With r²SCAN+rVV10, we obtain for the reaction Ru(tmm)(CO)3 → Ru(tmm)(CO)2* + CO (Ru(tmm)(CO)3 = tricarbonyl(trimethylenemethane)ruthenium) at a full inhibitor layer of 3-hexyne (bound by hexyne + H* → C6H11*; 2.7 per nm²) on a-MoO3 surface (4.1 OH nm⁻²) representing the native oxide of molybdenum (1.46 nm² of surface per supercell) (remark: not checked against measurements; an unconfirmed saddle; one patch of a glass that a learned potential made) a shift of the transition-state energy by the inhibitor (inhibited less uninhibited surface, each at its best site) of 0.62 eV.
Calculations on the reaction O-H* + MoCl5 → O-MoCl4* + HCl at a full inhibitor layer of (dimethylamino)dimethyl(octyl)silane (bound by SiMe2(nOct)(NMe2) + H* → SiC10H23* + C2H7N; 2.8 per nm²) on amorphous SiO2 surface bearing 4.1 OH groups per nm² (supercell area 1.45 nm², p_gas = 10 Pa) with transition-state theory on HSE06-D3(BJ)//r²SCAN+rVV10 (remark: not checked against measurements; a higher saddle may lie on the way; an unconfirmed saddle; one patch of a glass that a learned potential made; the separated products may be too high; the slab has a lower form; with estimated vibrations) yield a log10 of the net rate per site in s⁻¹, ignoring competing reactions (250 °C) of -25.5, a log10 of the net rate per site in s⁻¹, ignoring competing reactions (400 °C) of -19.9 and a log10 of the net rate per site in s⁻¹, ignoring competing reactions (550 °C) of -16.4.
Calculations on the reaction O-H* + Hf(NMe2)4 → O-Hf(NMe2)3* + HNMe2 (Hf(NMe2)4 = tetrakis(dimethylamido)hafnium) at a full inhibitor layer of (dimethylamino)trimethylsilane (bound by SiMe3(NMe2) + H* → SiC3H9* + C2H7N; 2.3 per nm²) on hydroxylated rutile SnO2(110), with 4.7 terminal OH and 4.7 bridging OH per nm² (1.29 nm² cell, gas at 10 Pa) with transition-state theory on r²SCAN+rVV10 (remark: not checked against measurements; from a constrained structure, not a true saddle; may be too low, as electrons probably enter the slab's coarsely sampled conduction band; sensitive to the slab's thickness; with estimated vibrations) yield a log10 of the prefactor of the reaction from the adsorbed state in s⁻¹ (250 °C) of 9.9 and a log10 of the rate constant of the reaction from the adsorbed state in s⁻¹ (250 °C) of -11.5.
Calculations on the reaction [C6H6N]* + NiCp2 → C5H5* + [C6H6N]Ni(C5H5) (NiCp2 = bis(cyclopentadienyl)nickel) at a full inhibitor layer of aniline (bound by aniline → C6H6N* + ½ H2; 4.5 per nm²) on clean TiN (100) facet (supercell area 1.78 nm², p_gas = 10 Pa) with transition-state theory on rev-vdW-DF2//r²SCAN+rVV10 (remark: not checked against measurements; a structure isn't fully relaxed; from a constrained structure, not a true saddle; with estimated vibrations) yield a log10 of the reaction probability per collision (250 °C) of -45.2.